formula; symmetry; system; functional; remark; ⁶⁹Ga isotropic hyperfine coupling [MHz]; Ga-69 dipolar hyperfine constant A_dip (A∥ = A_iso + 2A_dip) [MHz]
monoclinic Ga2O3; -; Sr_Ga defect, charge 0, spin 1/2, on the Ga site with 6 O at a mean 2.00 Å, about C1 symmetry, nucleus: Ga with 4 O at 1.82 to 1.86 Å, 2.92 Å from the atom with the most spin; r2SCAN on HSE06 geometries; "a lower, rearranged state exists; the isotropic part lacks core polarization; in a test radical the isotropic part was over 25% off the all-electron value"; -38.5; -0.81
zinc-blende GaAs; -; Fe_i defect, charge +2, spin 2, about C3v symmetry, nucleus: Ga with 4 As at 2.43 to 2.52 Å and 1 Fe at 3.00 Å, 3.0 Å from the atom with the most spin, mean of 3 alike; HSE06; the isotropic part lacks core polarization; 4.73; 0.21
wurtzite GaN; P63mc; N_i-Ge_Ga associate, charge +1, spin 1/2, about C1 symmetry, nucleus: Ga with 4 N at 1.91 to 1.94 Å, 2.64 Å from the atom with the most spin; HSE06; the isotropic part lacks core polarization; 84.4; 13.3
α-Al2O3; -; Ga_Al-Ga_Al associate, charge -1, spin 1/2, about C1 symmetry, nucleus: Ga with 6 O at 1.86 to 2.12 Å, part of the defect, 2.85 Å from the atom with the most spin; r2SCAN on HSE06 geometries; "this charge is never the stable one; the isotropic part lacks core polarization; in a test radical the isotropic part was over 25% off the all-electron value"; 55.6; -0.19
zinc-blende GaP; -; Pd_Ga defect, charge 0, spin 3/2, about Td symmetry, nucleus: Ga with 4 P at 2.36 to 2.37 Å, 3.84 Å from the atom with the most spin, mean of 12 alike; HSE06; "the ground state is unsure; the isotropic part lacks core polarization"; 5.03; 1.79
diamond cubic Si; Fd-3m; Cr_i-Ga_Si associate, charge +1, spin 2, about Cs symmetry, nucleus: Ga with 4 Si at 2.33 to 2.54 Å and 1 Cr at 2.46 Å, part of the defect, 2.46 Å from the atom with the most spin; r2SCAN on HSE06 geometries; "the isotropic part lacks core polarization; in a test radical the isotropic part was over 25% off the all-electron value"; -17.8; -5.87
4H-SiC; -; Ti_Si-Ga_Si associate, 4H polytype, charge 0, spin 1/2, on the hexagonal site of Si and the quasi-cubic site of Si, about Cs symmetry, nucleus: Ga with 4 C at 1.98 to 2.05 Å, part of the defect, 2.02 Å from the atom with the most spin; DD-PBE0 on HSE06 geometries; "probably depends on the cell's size; the isotropic part lacks core polarization"; -97.4; 21.5